formula & symmetry & theory & incompressibility [GPa] \\
\hline
Pd3Ni3Ag2AuGa6 & R3 & PET-OMat-S (machine-learned potential) & 112 \\
In4Rh2Mn & P4/mmm, #123 & PBEsol & 121 \\
Mo2CrTaN4 & P-3m1 & MACE-MPA-0 (machine-learned potential) & 396 \\
Ta4Ru2NiAl9 & P4mm & r²SCAN & 167 \\
HfTi2S6 & P-31m & rev-vdW-DF2 & 41 \\
CuCo2Sn2 & Pmma & PET-OMat-S (machine-learned potential) & 129 \\
NbV2CrN4 & R3m, #160 & MACE-MPA-0 (machine-learned potential) & 245 \\
GaMo3C2 & P6_3/mmc, #194 & PET-OMat-S (machine-learned potential) & 200 \\